With DFT (LDA), we obtain for an As substitutional on S in tetragonal MnAg$_{2}$GeS$_{4}$ (I$\bar{4}$, No. 82) (1/16 substitution) (remark: doubtful: it includes the strain energy of another functional's geometry) a substitution energy of 1.61 eV.
With vdW-DF2, we obtain for a Ge substitutional on Au in hexagonal Au$_{2}$Nb (P6/mmm, No. 191) (1/18 substitution) (remark: doubtful: it includes the strain energy of another functional's geometry) a substitution energy of 1.01 eV.
Calculations on a Na substitutional on Mg (site 2 of 2) in rhombohedral BiMgO$_{3}$ (R3, No. 146) (1/8 substitution) with DFT (LDA) (remark: doubtful: it includes the strain energy of another functional's geometry) yield a substitution energy of 3.52 eV.
With vdW-DF3-opt2, we obtain for a Cu substitutional on Ti in tetragonal TiSrO$_{3}$ (I4/mcm, No. 140) (1/8 substitution) a substitution energy of 9.67 eV.
Calculations on a Zr substitutional on Pt (next to 3 Pt and 3 Te) in mitrofanovite Pt$_{3}$Te$_{4}$ (1/12 substitution) with hybrid DFT (HSE06) yield a substitution energy of -0.78 eV.
Calculations on Sn substituting for Ge in ZrGeO4 (I41/a) (1 in 4) with DFT (r2SCAN) yield a substitution energy of 0.67 eV.
Calculations on an Ir substitutional on Co in C15 Co$_{2}$Ta (Fd$\bar{3}$m, No. 227) (1/16 substitution) with AM05 (remark: doubtful: it includes the strain energy of another functional's geometry) yield a substitution energy of -0.25 eV.
With MS0, we obtain for an Au substitutional on Ge (site 1 of 2) in γ-GeSe (P6$_{3}$mc, No. 186) (1/16 substitution) (remark: doubtful: it includes the strain energy of another functional's geometry) a substitution energy of 0.62 eV.
Calculations on Sn substituting for Si in SrTiSi2O7 (Cmcm) (1 in 8) with DFT-PBEsol (remark: doubtful: the cell isn't fully relaxed) yield a substitution energy of 5.25 eV.
Calculations on a Sn substitutional on Bi in a sheet of BiZnCu (1/8 substitution) with DFT (r2SCAN) yield a substitution energy of 0.25 eV.
Calculations on a Lu substitutional on La in rhombohedral Y$_{3}$LaO$_{6}$ (R3, No. 146) (1/4 substitution) with r2SCAN+D3(BJ) (remark: doubtful: it includes the strain energy of another functional's geometry) yield a substitution energy of -0.22 eV.
Calculations on an As substitutional on Si (site 2 of 2) in orthorhombic ordered Ti$_{5}$Ge$_{1.5}$Si$_{1.5}$ (Amm2, No. 38) (1/6 substitution) with DFT (r2SCAN) yield a substitution energy of -0.60 eV.
With DFT-PBEsol, we obtain for an In substitutional on Mg (next to 8 Pt and 4 Zn) in monoclinic ordered Mg$_{0.75}$Zn$_{0.25}$Pt (C2/m, No. 12) (1/12 substitution) a substitution energy of 0.79 eV.
With DFT (r2SCAN), we obtain for a Br substitutional on Se in monoclinic Cd$_{6}$S$_{5}$Se (P2/m, No. 10) (1/4 substitution) a substitution energy of -0.44 eV.
Calculations on Cd substituting for Cu in Sr2IrCuO6 (I4/m) (1 in 5) with hybrid DFT (HSE06) (remark: not the ground state; doubtful: it includes the strain energy of another functional's geometry) yield a substitution energy of -0.59 eV.
Calculations on S substituting for Cl (1-fold site) in Rb2PdHg2Cl8 (C2/m) (1 in 16) with hybrid DFT (HSE06) yield a substitution energy of 1.97 eV.
With hybrid DFT (HSE06), we obtain for Si substituting for Ge in thortveitite-type In2Ge2O7 (C2/m) (1 in 6) a substitution energy of -3.55 eV.
With DFT (r2SCAN), we obtain for a Rh substitutional on Fe in L12 FeNi$_{3}$ (1/8 substitution) a substitution energy of 0.84 eV.
Calculations on a Bi substitutional on As (site 3 of 5) in monoclinic ordered In$_{0.5}$Ga$_{0.5}$P$_{0.375}$As$_{0.625}$ (Pm, No. 6) (1/10 substitution) with DFT-PBEsol yield a substitution energy of 1.09 eV.
With PET-OMat-S (machine-learned potential), we obtain for Cu substituting for Co in ScCoIn5 (P4/mmm) (1 in 4) a substitution energy of 0.18 eV.
Calculations on a substitutional arsenic impurity at the phosphorus site (AsP) in monoclinic SrTiP2O8 (C2/c, monoclinic) (substitution level 1/8) with DFT-PBEsol (remark: doubtful: two programs disagree under PBEsol) yield a substitution energy of 4.08 eV.
With DFT (r2SCAN), we obtain for a Pb substitutional on Sr in orthorhombic CuSr$_{2}$O$_{3}$ (Immm, No. 71) (1/10 substitution) (remark: doubtful: it includes the strain energy of another functional's geometry) a substitution energy of 4.03 eV.
Calculations on Br substituting for Se in CdSe (Fm-3m) (1 in 16) with hybrid DFT (HSE06) yield a substitution energy of -0.46 eV.
With hybrid DFT (HSE06), we obtain for an Al substitutional on Sn in cubic BiSnCu (F$\bar{4}$3m, No. 216) (1/8 substitution) (remark: doubtful: it includes the strain energy of another functional's geometry) a substitution energy of 0.16 eV.